First-principles data

At the r2SCAN+rVV10 level, YScSb2 (R-3m) shows a colour CIELAB (L*) of 71, a colour CIELAB (a*) of 1, a colour CIELAB (b*) of 1 and a colour CIELAB (C*) of 1.

According to r²SCAN, Au2 La5 Rh1 (#55) has a colour CIELAB (L*) of 81, a colour CIELAB (a*) of -1, a colour CIELAB (b*) of 8 and a colour CIELAB (C*) of 8.

At the r²SCAN level, Sr2Cu3ZnAs4 (P-4m2) shows a colour CIELAB (L*) of 68, a colour CIELAB (a*) of -3, a colour CIELAB (b*) of -4 and a colour CIELAB (C*) of 5.

At the r²SCAN level, Au1 La2 Ru1 (#10) shows a colour CIELAB (L*) of 80, a colour CIELAB (a*) of 1, a colour CIELAB (b*) of 3 and a colour CIELAB (C*) of 3.

At the r²SCAN level, ZrCo2GaAl4 (I4/mmm) shows a colour CIELAB (L*) of 75, a colour CIELAB (a*) of -1, a colour CIELAB (b*) of 1 and a colour CIELAB (C*) of 2.

At the r²SCAN level, Pt5 Zn1 (#65) shows a colour CIELAB (L*) of 87, a colour CIELAB (a*) of 0.00, a colour CIELAB (b*) of 3 and a colour CIELAB (C*) of 3.

At the r²SCAN level, Ba1 Sn2 Zn1 (#63) shows a colour CIELAB (L*) of 75, a colour CIELAB (a*) of 1, a colour CIELAB (b*) of 0.00 and a colour CIELAB (C*) of 1.

At the r²SCAN level, Ag1 Cu1 Zn2 (#119) shows a colour CIELAB (L*) of 87, a colour CIELAB (a*) of -1, a colour CIELAB (b*) of 8 and a colour CIELAB (C*) of 8.

According to r²SCAN, La2 P7 Ru12 (#174) has a colour CIELAB (L*) of 77, a colour CIELAB (a*) of 0.00, a colour CIELAB (b*) of 1 and a colour CIELAB (C*) of 1.

According to r²SCAN, Au2 Ca1 P2 Sr1 (#164) has a colour CIELAB (L*) of 73, a colour CIELAB (a*) of -2, a colour CIELAB (b*) of 1 and a colour CIELAB (C*) of 3.

According to r2SCAN+rVV10, Ca9 N2 Sb3 (#164) has a colour CIELAB (L*) of 52, a colour CIELAB (a*) of 5, a colour CIELAB (b*) of -19 and a colour CIELAB (C*) of 19.

At the r²SCAN level, Al3 Cu2 La1 (#63) shows a colour CIELAB (L*) of 80, a colour CIELAB (a*) of 2, a colour CIELAB (b*) of 0.00 and a colour CIELAB (C*) of 2.

According to r²SCAN, Ag4 Mg3 (#139) has a colour CIELAB (L*) of 89, a colour CIELAB (a*) of 1, a colour CIELAB (b*) of -5 and a colour CIELAB (C*) of 5.

At the r²SCAN level, N1 Nb2 (#58) shows a colour CIELAB (L*) of 77, a colour CIELAB (a*) of -1, a colour CIELAB (b*) of 2 and a colour CIELAB (C*) of 2.

At the r²SCAN level, Y2NiGe4 (Amm2) shows a colour CIELAB (L*) of 77, a colour CIELAB (a*) of -2, a colour CIELAB (b*) of 2 and a colour CIELAB (C*) of 3.

According to r²SCAN, Ga2 La8 Si1 (#12) has a colour CIELAB (L*) of 83, a colour CIELAB (a*) of -1, a colour CIELAB (b*) of 1 and a colour CIELAB (C*) of 1.